When a regular near-interfacial C-C bond in SiO₂-on-4H-SiC model 4 (polar basal planes) (1.1 Å into the 4H-SiC from interface 1, the Si face, (0001), of 4H-SiC against SiO2, total charge 0, reaction: C-C + HCl → C-Cl + H-C) is calculated with r2SCAN + harmonic transition-state theory (remark: one path at one site in one model; only H's modes are counted, with one too many at the saddle; no tunnelling; not checked against measurements), the H/D KIE for the forward step at 125 °C is 0.5 and the H/D KIE for the forward step at 400 °C is 0.7.
When a Si dangling bond (backed by three Si, a centre of the Pb family) near the interface of SiO₂/Si(001) (model 2) (1.1 Å into the Si from interface 1, total charge 0, reaction: Si-H → H in one of that atom's back bonds) is calculated with r2SCAN + harmonic transition-state theory (remark: one path at one site in one model; only H's modes are counted, with one too many at the saddle; no tunnelling; the same calculation in HSE06 missed its lab check), the H/D KIE for the forward step at 125 °C is 1.2, the H/D KIE for the forward step at 400 °C is 1.1, the ratio of reverse rate constants for H and D, kr(H)/kr(D), at 125 °C is 1.0 and the ratio of reverse rate constants for H and D, kr(H)/kr(D), at 400 °C is 1.0.